compound; theory; remark; reaction energy (electronic) [eV]; Gibbs free energy change at 200 °C for gaseous reactants and products each at 1 bar [eV]; Gibbs free energy change at 300 °C for gaseous reactants and products each at 1 bar [eV]; Gibbs free energy change at 400 °C for gaseous reactants and products each at 1 bar [eV]
reaction Mo((CH3)3CN)2(N(CH3)2)2(g) + 2/3 (CH3)2NNH2(g) → Mo(s) + 8/3 CH3C(CH3)NH(g) + 5/3 HN(CH3)2(g) + CH3NCH2(g); r2SCAN+rVV10//rev-vdW-DF2; this method missed its lab check, putting depositions too far uphill; 1.90; -1.27; -1.89; -2.49